First-principles data

With transition-state theory on r2SCAN+rVV10, we obtain for the reaction [C5H7O2]* + Hf(OiPr)4 → OiPr* + [C5H7O2]Hf(OiPr)3 (Hf(OiPr)4 = tetraisopropoxohafnium) at a full inhibitor layer of acetylacetone (enol) (bound by Hacac + NH2* → C5H7O2* + NH3; 3.4 per nm²) on a-Si₃N₄ with 4.3 NH₂/nm² and 4.3 NH/nm² (1.16 nm² supercell, gas pressure 10 Pa) (remark: not checked against measurements; crowded by its periodic images; from a constrained structure, not a true saddle; its edge-sharing tetrahedra may be unusually reactive; one patch of a glass that a learned potential made; the final products' energy is unknown; the slab has a lower form; with estimated vibrations) a log10 of the net rate per site in s⁻¹, ignoring competing reactions (150 °C) of -55.9, a log10 of the net rate per site in s⁻¹, ignoring competing reactions (250 °C) of -46.4 and a log10 of the net rate per site in s⁻¹, ignoring competing reactions (350 °C) of -40.0.

Calculations on the P + P system (two neutral atoms in free space) (collision: head-on, energy: CM frame, electronic state: lowest found) with scalar-relativistic CCSD(T) (remark: not checked against measurements) yield a distance of closest approach (at 1000 eV) of 0.4172 Å and a distance of closest approach (at 3000 eV) of 0.2512 Å.

With HSE06, we obtain for the B–B complex (B_{Si}–B_{Si}) in 4H-silicon carbide (space group No. 186) (4H polytype, charge -1, spin 1/2, on the hexagonal site of Si and the hexagonal site of Si, about C1 symmetry, nucleus: C with 4 Si at 1.88 to 1.89 Å, 2.96 Å from the atom with the most spin) an isotropic ¹³C hyperfine coupling a of 14.1 MHz, an axial ¹³C hyperfine coupling b (A∥ = a + 2b) of 3.87 MHz, a net spin on the atom (in its Voronoi cell) of 0.035 electrons, a net s spin on the atom (in its PAW sphere) of 0.003 electrons and a net p spin on the atom (in its PAW sphere) of 0.020 electrons.

Calculations on gaseous IrFCl3 (name: trichlorofluoroiridium) with PBE0-D3(BJ)//ωB97X-D3(BJ) (remark: not checked against measurements) yield an adiabatic ionization energy of 9.96 eV, a vertical electron affinity of 4.16 eV, an adiabatic electron affinity of 4.30 eV and an anion vertical detachment energy of 4.47 eV.

With r2SCAN on r2SCAN+rVV10 geometries, we obtain for a slab model of the orthorhombic Pca21 HfO₂ (101) surface (free-standing, 4 cation layers) (polar axis along c, clean surfaces) (remark: not checked against measurements) an energy of the crystal that it was cut from relative to the bulk monoclinic (P21/c) phase of 61.7 meV per cation and a vacuum level at the polarization's positive face minus that at its negative face of -1.14 eV.

With harmonic transition-state theory on r2SCAN+rVV10//rev-vdW-DF2, we obtain for the step WCl₆* + H* → WCl₅* + HCl* on the Si-terminated (112) facet of the tetragonal phase of WSi₂ (remark: the same calculation in rev-vdW-DF2 missed its lab check on barriers; only an estimate, as no saddle converged) a log10 of the forward rate constant in s⁻¹ (200 °C, per site at unit coverages) of -1.2, a log10 of the forward rate constant in s⁻¹ (300 °C, per site at unit coverages) of 1.2, a log10 of the forward rate constant in s⁻¹ (400 °C, per site at unit coverages) of 2.9 and a log10 of the backward rate constant in s⁻¹ (300 °C, per site at unit coverages) of 4.1.

With r²SCAN, we obtain for an O atom (bonded to 3 Ga; to 2 Ga without the defect; 2.27 Å from the defect) at interstitial H (charge -1; as H on metal; nearest metals Ga at 1.5 Å, Ga at 1.9 Å, Ga at 2.9 Å, Ga at 3.2 Å and Ga at 3.3 Å) in a-Ga₂O₃ (remark: such values missed their lab check; a learned potential made the glass; usually not the lowest form at this charge) a quadrupole coupling C_Q of ¹⁷O of 5.71 MHz and a field-gradient asymmetry η of 0.82.

With HSE06 ΔSCF on r2SCAN geometries, we obtain for an O atom (neighbours Ga at 1.81 Å (which has 4 O), Ga at 1.87 Å (4 O), In at 2.23 Å (6 O)) in amorphous InGaZnO4 of low density (5.24 g/cm³) (defect-free, quenched sample 3) (remark: not checked against measurements; a learned potential made the glass) a core-level O 1s binding-energy shift (relative to its element's mean in the defect-free film) of 0.18 eV.

With r2SCAN+rVV10//rev-vdW-DF2, we obtain for dissociation of adsorbed Ta(C₂H₅)(CH₃)₃Cl into Ta(C₂H₄)(CH₃)₃Cl* and H* on Al-terminated Al₃Ta(110) (remark: this method puts whole depositions too far uphill) a reaction energy (each species adsorbed separately) of 0.44 eV.

With B3LYP-D4/C-PCM, we obtain for the second transition state in the aqueous cleavage of the Ge-Sn bond of GeH2(OH)-SnH3 (a cluster model of GeSn) by water (3 further explicit waters, in pure water, direct path with no adduct; at this point: H transfer) a Ge-Sn distance (bond to the leaving group) of 4.272 Å and a magnitude of the imaginary frequency of 1321 cm-1.

Calculations on an adsorbed layer of N,N'-dimethylacetamidinate (Me-amd) ligands on ruthenium (0001) (1.02 nm² cell, Me-amd: N,N'-dimethylacetamidinate) with r2SCAN+rVV10//rev-vdW-DF2 (remark: not checked against measurements) yield a mean formation energy per adsorbate (1.0 per nm², against CH4(g), NH3(g) and H2(g)) of 2.87 eV, a mean formation energy per adsorbate (2.0 per nm², against CH4(g), NH3(g) and H2(g)) of 3.02 eV, a mean formation energy per adsorbate (2.9 per nm², against CH4(g), NH3(g) and H2(g)) of 3.17 eV and a mean formation energy per adsorbate (3.9 per nm², against CH4(g), NH3(g) and H2(g)) of 3.34 eV.

Calculations on a Cl atom (bonded to 3 Mo of the surface; one of 2 alike) of the adsorbed product of the step MoCl4* → MoCl3* + Cl* (earlier: MoCl5 dissociates at its bond to Cl) on bare (110)-oriented molybdenum surface (surface coverage 0.89 nm⁻²) with RPBE ΔSCF on r2SCAN+rVV10 geometries (remark: its lab check passed, but had no case like this; the product may have lower forms) yield a core-level Cl 2p3/2 binding energy (from the Fermi level, calibrated to one measured line) of 199.32 eV.

With RPBE, we obtain for the coincidence interface of Ru(0001) with N-terminated TiN(111) (matched at 16:13 surface cells, rotated by 13.9°, TiN strained by 0.3% and 0.3%) (remark: the same calculation in r2SCAN missed its lab check; an idealized interface) a work of adhesion of 1.86 J/m².

With r²SCAN, we obtain for a substitutional nitrogen impurity (N_O) in an amorphous oxide of Ga and Zn in the atomic ratio 1:5 (O site, original bond lengths 1.80 Å (Ga), 1.89 Å (Zn), 1.98 Å (Zn)) (remark: a learned potential made the glass; not checked against measurements, and a related check on crystals missed; one site in one model) a reaction energy of filling the O vacancy (negative if favourable) (from ½N2, charge 0 when empty and -1 when filled, Fermi level at the conduction band minimum) of 0.75 eV and a reaction energy of filling the O vacancy (negative if favourable) (from ½N2, charge +2 when empty and -1 when filled, Fermi level at the conduction band minimum) of 0.37 eV.

Calculations on the initial uptake of RuO4 after the inhibitor benzotriazole (100 Pa; a layer with a one-molecule gap in each cell wherever it stays) on bare Ru(0001) versus methylated amorphous SiO₂ (SiOCH model) with 2.8 Si-CH₃ per nm² and 1.4 OH per nm² (precursor partial pressure 10 Pa) with transition-state theory on optB88-vdW//r2SCAN+rVV10 (no better than guessing on published processes) (remark: r2SCAN+rVV10 missed its lab check on sticking probabilities; first steps on ideal surfaces, not a film's selectivity; one patch of a glass that a learned potential made; the slab may have a lower form; this approach missed its lab check on selectivity; uptake on Ru(0001) may be too high; uptake on SiOCH may be too low) yield a log10 of the uptake rate on Ru(0001) over that on SiOCH (150 °C) of 12.0, a log10 of the uptake rate on Ru(0001) over that on SiOCH (250 °C) of 10.5 and a log10 of the uptake rate on Ru(0001) over that on SiOCH (350 °C) of 9.5.

With r2SCAN-D4//ωB97X-D3(BJ), we obtain for CH₃CHF₂ → CH₃CF₂ + H (gas phase) (parent molecule: 1,1-difluoroethane) (remark: not checked against measurements) a bond dissociation energy at 0 K of 4.02 eV.

With DD-RSH-CAM, we obtain for Mo-site Ga in rhombohedral molybdenum disulphide a distance from the Ga atom to its nearest neighbour, S (charge -3) of 2.42 Å and a displacement of the Ga atom from the lattice site (charge -3) of 0.01 Å.

With ωB97X-D3(BJ), we obtain for the pre-reaction complex of the gas-phase ligand exchange NbBr₅ + Al(C₂H₅)₃ → Nb(C₂H₅)Br₄ + Al(C₂H₅)₂Br (singlet state) an entropy at 298 K and 1 bar relative to the separated reactants of -193.3 J/(mol K), a Nb-H distance (additional bond between the two reactants) of 2.35 Å, a Nb-H Mayer bond order (additional bond between the two reactants) of 0.14 and a total Hirshfeld charge on the first reactant's atoms of 0.17 e.

With r²SCAN, we obtain for β-MgPd3 (space group Pm-3m) (r2SCAN structure) a mean Fermi velocity of 6.18 ×10⁵ m/s.

Calculations on Al-site O in Al₃Hf (space group No. 139) (Al 2b site, D0_22 structure) with RPBE (remark: not checked against measurements) yield a formation energy relative to that of O's most stable site (extreme Al-rich limit, where a native defect costs no energy) of 1.68 eV, a formation energy relative to that of O's most stable site (extreme Hf-rich limit, where a native defect costs no energy) of 0.24 eV and a formation energy relative to that of O's most stable site (chemical potentials midway between their two extremes) of 0.60 eV.

With rev-vdW-DF2, we obtain for CH₂CHCHC adsorbed on the Al/Rh-terminated RhAl(110) surface a shortest bond from adsorbate C to surface Rh of 2.04 Å, a shortest bond from adsorbate C to surface Al of 2.08 Å, a longest C-C bond length within the adsorbate of 1.49 Å and a longest C-H bond length within the adsorbate of 1.10 Å.

With ωB97M-V//ωB97X-D3(BJ), we obtain for the gas-phase dissociative ionization e⁻ + HfCpBr3 → HfBr3 + Cp⁺ + 2 e⁻ (remark: not checked against measurements) a thermochemical threshold energy at 0 K of 12.91 eV.

With r2SCAN-D4//ωB97X-D3(BJ), we obtain for the gas-phase dissociation WF3Cl → WF2Cl + F (remark: not checked against measurements; a ground state's spin is unsure) a bond dissociation energy at 0 K of 5.31 eV.

With ωB97X-D3(BJ), we obtain for gaseous VO2⁻ (triplet, anion of: vanadium dioxide) a harmonic wavenumber (mode 1 of 3 in ascending order) of 291 cm-1, a harmonic wavenumber (mode 2 of 3 in ascending order) of 957 cm-1 and a harmonic wavenumber (mode 3 of 3 in ascending order) of 961 cm-1.